Calculated properties

Q: What does r2SCAN+rVV10 give for ZnIn4P4S [R3m]?
A: The bulk modulus B0 is 70 GPa.

Q: What does r2SCAN+rVV10 give for K2MnS2 [Ibam]?
A: The bulk modulus B0 is 30 GPa.

Q: What does r2SCAN+rVV10 give for Cu3TiTe4 [P-43m]?
A: The bulk modulus B0 is 35 GPa.

Task: estimate the r2SCAN result for Hf2Mn3Ni [P63/mmc].
Answer: bulk modulus B0 114 GPa

Q: What does r2SCAN give for TbAl4 [Imma]?
A: The bulk modulus B0 is 83 GPa.

Task: estimate the r2SCAN+rVV10 result for Ba2MgS3 [Pnma].
Answer: bulk modulus B0 48 GPa

Q: What does r2SCAN+rVV10 give for MnAs2S4 [C2/m]?
A: The bulk modulus B0 is 29 GPa.

Q: What does r2SCAN give for Sr3Zn4Al2 [C2/m]?
A: The bulk modulus B0 is 39 GPa.